Computed values

Calculations on an extra W atom in hydrogenated amorphous silicon, with 10% H (charge 0, mean over cells' lowest sites) with HSE06 on r²SCAN geometries (remark: not checked against measurements; a learned potential made the glass) yield a solution energy relative to a free W atom of -7.36 eV.
Calculations on interstitially incorporated Al in amorphous TiB2 (optimized from starting points in the largest free-volume pockets, avg. over sites) with RPBE on r²SCAN geometries (remark: not checked against measurements; a learned potential made the glass; the glass settled further at some sites; an estimate, as the glass settled further at some sites) yield a formation energy in the Al-rich limit (bulk Al reference) of 0.14 eV.
With optB86b-vdW on r²SCAN geometries, we obtain for gold at an interstitial site (Au(i)) in Mo3Si (space group Pm-3n) (remark: not checked against measurements; it pushes an atom of Si off its site) an Au defect formation energy (reference: elemental bulk Au) of 6.99 eV.
Calculations on I at a vacancy trap on the Si sublattice of IrSi (space group Pnma) (6 Ir and 4 Si around the I atom, energy to form the vacancy counted, I2 gas as the I source, removed Si placed in a pure Si reservoir) with PBEsol on rescaled r²SCAN geometries (remark: not checked against measurements) yield a solution energy E_sol excluding zero-point energy of 3.85 eV and a solution energy including r2SCAN zero-point energy of 3.88 eV.